| formula | symmetry | case | method | result |
|---|---|---|---|---|
| Nb-Al compound NbAl$_{2}$ | P6/mmm | - | SCAN | DOS near E$_{F}$ (about ±0.2 eV) 0.610 states/eV per atom; Fermi velocity averaged over the Fermi surface 4.089 10⁵ m/s |
| V-Cr-Pt compound VCrPt$_{4}$ | Pmmm | +3% uniaxial deformation along [010], cell otherwise fixed | GGA-PBEsol | DOS near E$_{F}$ (about ±0.2 eV) 0.782 states/eV per atom; spin polarisation of the electronic states near the Fermi level 10.67 %; highest spin moment of any atom 1.159 μB; strain energy 15.09 meV atom⁻¹; stress along the uniaxial loading direction (positive for tension) 11.03 GPa |